{"compound": "H2FSi-OCF3", "method": "CCSD(T) at the basis limit", "Si-O bond energy [eV]": 5.799, "reaction energy with an F atom [eV]": -1.150, "reaction energy with a CF radical [eV]": -2.403}
{"compound": "(HO)3Si-OSiH3", "method": "CCSD(T) at the basis limit", "Si-O bond energy [eV]": 6.300, "reaction energy with an F atom [eV]": -0.891, "reaction energy with a CF radical [eV]": -1.767}